Computed values

clean Ge(100)-p(2×2) (buckled dimers) + 0.8 HCl/nm², recoil ejection of Cl from the surface, kick along the outward normal to the Cl atom, which has 1 Cl-Ge bond to the surface and is outermost, 1.28 nm² cell at 0 K by r2SCAN → d(Cl–Ge) for the bond to the surface before the kick 2.20 Å, atoms-in-molecules (AIM) charge on the kicked Cl before the impulse -0.55 e